Relaxed structures from a DFT study of the aqueous cleavage of the Si-F bond of Si(SiH3)3-F (a cluster model of silicon after a halogen's etch) by water; no further explicit waters

They can include metastable forms and fragments. Learned potentials proposed many of the starting structures.

The reactants' complex (1 F, 11 H, 1 O and 4 Si atoms, singlet), relaxed in B3LYP-D4 in a continuum of water:
17
pbc="F F F"
Si -0.129 1.119 -2.025
Si 0.397 0.822 0.251
Si -1.485 0.507 1.628
Si 2.102 -0.762 0.611
F 1.059 2.279 0.727
O -0.685 -1.612 -0.578
H 0.029 2.553 -2.392
H 0.774 0.315 -2.89
H -1.532 0.717 -2.307
H -2.727 0.423 0.816
H -1.357 -0.737 2.43
H -1.623 1.652 2.57
H 2.654 -1.253 -0.678
H 1.592 -1.927 1.38
H 3.211 -0.14 1.386
H -1.562 -1.615 -0.991
H -0.716 -2.34 0.062

The products' complex (1 F, 11 H, 1 O and 4 Si atoms, singlet), relaxed in B3LYP-D4 in a continuum of water:
17
pbc="F F F"
Si 0.331 -1.325 1.705
Si -0.007 0.098 -0.132
Si 2.009 0.452 -1.293
Si -1.641 -0.785 -1.577
F -1.08 2.097 2.91
O -0.56 1.567 0.531
H 1.346 -0.758 2.631
H -0.938 -1.538 2.449
H 0.818 -2.631 1.19
H 2.463 -0.839 -1.872
H 3.061 0.97 -0.378
H 1.81 1.43 -2.395
H -1.914 0.16 -2.692
H -1.147 -2.067 -2.143
H -2.91 -1.036 -0.843
H -0.881 1.899 1.974
H -0.763 2.306 -0.065
